First-principles data

Formula  Theory  Result
LaMg3(110) grown on In2O3(110)  r2SCAN+rVV10  minimum atom–atom distance between film and substrate 1.96 angstrom; interfacial dipole shift -0.20 eV
MoSi2(001) grown on rhombohedral GeTe(11-20)  r2SCAN+rVV10  minimum atom–atom distance between film and substrate 2.37 angstrom; interfacial dipole shift -0.10 eV
Pd4S(100) grown on GdTaO4(001)  r2SCAN+rVV10  minimum atom–atom distance between film and substrate 2.08 angstrom; interfacial dipole shift 0.09 eV
LaCd(111) grown on CaCO3(10-14)  r2SCAN+rVV10  minimum atom–atom distance between film and substrate 2.51 angstrom; interfacial dipole shift 0.23 eV
SrRuO3(010) grown on InGa3N4(010) [wurtzite (11-20)]  r2SCAN+rVV10  minimum atom–atom distance between film and substrate 1.97 angstrom; interfacial dipole shift -0.03 eV
RhTe(10-10) grown on Rb2S5(001)  r2SCAN+rVV10  minimum atom–atom distance between film and substrate 3.41 angstrom; interfacial dipole shift 0.54 eV
Sc2C(01-11) grown on AlGaN2(010) [wurtzite (10-10)]  r2SCAN+rVV10  minimum atom–atom distance between film and substrate 2.10 angstrom; interfacial dipole shift -0.89 eV
MgPd(110) grown on Ba2PCl(10-14)  r2SCAN+rVV10  minimum atom–atom distance between film and substrate 2.60 angstrom; interfacial dipole shift 1.75 eV
P63/mmc TaS2(0001) on P-3m1 ZrSe2(0001)  r2SCAN+rVV10  minimum atom–atom distance between film and substrate 3.32 angstrom; interfacial dipole shift 0.21 eV
HfSiS(001) grown on ZnAl2S4(100)  r2SCAN+rVV10  minimum atom–atom distance between film and substrate 2.42 angstrom; interfacial dipole shift -0.34 eV
SrPd5(10-10) grown on TiO2(101) (P4_2/mnm)  r2SCAN+rVV10  minimum atom–atom distance between film and substrate 2.27 angstrom; interfacial dipole shift -1.77 eV
TiAl(101) grown on YNbO4(22-1)  r2SCAN+rVV10  minimum atom–atom distance between film and substrate 1.87 angstrom; interfacial dipole shift 0.43 eV
Rh(111) grown on SiB3(110)  r2SCAN+rVV10  minimum atom–atom distance between film and substrate 2.04 angstrom; interfacial dipole shift 1.07 eV
Pm-3m TmTl(110) on Pna21 ZnGeN2(010)  r2SCAN+rVV10  minimum atom–atom distance between film and substrate 2.13 angstrom; interfacial dipole shift -1.12 eV
P4/mmm TiAlN2(001) [rock salt (100)] on Pnma SrZrO3(010)  r2SCAN+rVV10  minimum atom–atom distance between film and substrate 2.05 angstrom; interfacial dipole shift -1.07 eV
Ta4N5(001) grown on SiO2(001) (P4_12_12)  r2SCAN+rVV10  minimum atom–atom distance between film and substrate 1.73 angstrom; interfacial dipole shift -3.78 eV
Mo3Te4(01-12) grown on PbS(110)  r2SCAN+rVV10  minimum atom–atom distance between film and substrate 2.66 angstrom; interfacial dipole shift 0.83 eV
P4/mmm CoPt(101) on P63mc BeO(10-10)  r2SCAN+rVV10  minimum atom–atom distance between film and substrate 2.00 angstrom; interfacial dipole shift 0.99 eV
Ru4Si3(001) grown on Pr2O2S(01-11)  r2SCAN+rVV10  minimum atom–atom distance between film and substrate 1.71 angstrom; interfacial dipole shift 1.28 eV
MoP(0001) grown on trigonal SiO2(10-10)  r2SCAN+rVV10  minimum atom–atom distance between film and substrate 1.96 angstrom
P42/mnm CrO2(110) on Pn-3m SiC2N4(100)  r2SCAN+rVV10  minimum atom–atom distance between film and substrate 1.63 angstrom; interfacial dipole shift -1.67 eV
I4/mmm Ca2ZnN2(001) on P41212 SiO2(001)  r2SCAN+rVV10  minimum atom–atom distance between film and substrate 1.72 angstrom; interfacial dipole shift -4.62 eV
Cu2GeTe3(010) grown on cubic CdS(110)  r2SCAN+rVV10  minimum atom–atom distance between film and substrate 2.25 angstrom; interfacial dipole shift -0.51 eV
Ta3B2(100) grown on CdTe(110)  r2SCAN+rVV10  minimum atom–atom distance between film and substrate 2.57 angstrom; interfacial dipole shift -0.25 eV